{"formula": "SrLa2SnO6", "sg": "R3", "xc": "GW (G₀W₀@r²SCAN)", "calculated smallest direct gap [eV]": 5.724}
{"formula": "Hg5SnS6", "sg": "No. 10", "xc": "PET-OMat-S (machine-learned potential)", "shear modulus (Hill average) [GPa]": 15.26, "Young's modulus (Hill average) [GPa]": 40.39, "Poisson's ratio (Hill average)": 0.324, "longitudinal speed of sound in a polycrystal [km/s]": 2.696, "transverse speed of sound in a polycrystal [km/s]": 1.376, "elastic Debye temperature [K]": 162.4}